Simulation summary

Calculations on the reaction MoCl4* → MoCl3* + Cl* on Mo(110) precovered with 7.1 NH per nm² (1.12 nm² cell) with harmonic transition-state theory on rev-vdW-DF2 (remark: this method missed its lab check on clean surfaces' barriers; the layer rearranges into a higher form than its reference, and a lower one may exist; it may split as it lands; the layer has a lower arrangement that the search missed; the barrier may be far too high, as the path may not begin at the reactant's lowest pose; the search may have missed a lower arrangement of the layer; may be too fast, as any rise to the separated fragments isn't counted) yield a log10 of the forward rate constant in s⁻¹ (200 °C) of 8.7, a log10 of the forward rate constant in s⁻¹ (300 °C) of 9.4 and a log10 of the forward rate constant in s⁻¹ (400 °C) of 9.9. With r²SCAN, we obtain for ZnPd5P in P4/mmm (remark: not checked against measurements) a Fermi surface area summed over both spins of 20.1 Å⁻², a mean Fermi velocity of 6.76 ×10⁵ m/s and a density of states at the Fermi level of 0.289 states/(eV atom).